DFT results

Rh3Ge2 [P-3m1], Al substituting for Ge, 1 in 12 by DFT (PBEsol) (remark: doubtful) → electronic DOS in a window of about ±0.4 eV centered on the Fermi energy 0.333 states/eV per atom
TiRu2Ge, (110) film, approximately 8 Å thick, with Si on the outermost Ge sites by r2SCAN meta-GGA → electronic DOS in a window of about ±0.2 eV centered on the Fermi energy 0.470 states/eV per atom
La3Pd3Ag3Al5Ga [P1], middle pair by HSE06 hybrid DFT → electronic DOS in a window of about ±0.4 eV centered on the Fermi energy 0.524 states/eV per atom
Pt4SSe4Te3 [Pm] by rev-vdW-DF2 → electronic DOS in a window of about ±0.4 eV centered on the Fermi energy 0.301 states/eV per atom
AmOCl [P4/nmm], Li_i^0, 24-atom host supercell by DFT (PBEsol) (remark: doubtful) → electronic DOS in a window of about ±0.4 eV centered on the Fermi energy 1.314 states/eV per atom, spin polarization near EF 100 %
Cu2MnSiS4 [I-42m] by BEEF-vdW → electron effective mass m* 2.17 m0
UPS [P4/nmm] by mBEEF → electronic DOS in a window of about ±0.4 eV centered on the Fermi energy 1.392 states/eV per atom, spin polarization near EF 81.36 %, maximum site-projected spin moment 2.214 Bohr magnetons [measured: ordered moment = 1.6 μB (ZrSiS type, for U)]
V4Au2CN [P-3m1], (10-10) surface, 10.1 Å film by r2SCAN meta-GGA → mean nearest-neighbor separation 2.152 Å, vertical distance between the film's topmost and bottommost nuclei 9.230 Å, minimum nearest-neighbour distance 1.886 Å
LiLuTe2 [R-3m], (11-20) slab, 18.9 Å thick film by DFT-LDA → EA 4.07 eV
Ti4WCo3 [P4/mmm] by DFT (PBEsol) (remark: without LO-TO splitting) → maximum zone-center phonon frequency (no LO-TO splitting) 334 cm^-1
ordered Sn0.5Si1.5GeC [C2] by TPSSh → calculated largest Eg near the Fermi energy 0.756 eV, calculated energy gap between occupied and unoccupied states 0.756 eV
ScZrIrAg [F-43m], neutral Ir vacancy, 32-atom cell, from the pure elements by r2SCAN meta-GGA → formation enthalpy 3.19 eV
TiNbSi4 [C2/m], (100) slab, 6.8 Å thick film by DFT-LDA → work function 4.56 eV
MgC2 [P42/mnm], (100) surface, 3.9 Å film by HISS → calculated energy band gap 5.29 eV
Fe5B2Si [I4/mcm], Pt_Si, sublattice concentration 1/4 by PBEsol+DMFT → maximum PM-phase persistent d-shell moment 1.186 Bohr magnetons, largest instantaneous d-shell magnetic moment 2.068 Bohr magnetons
Ra2ZrO4 [I4/mmm] by HSE06 hybrid DFT → volume 17.7 Å³ per atom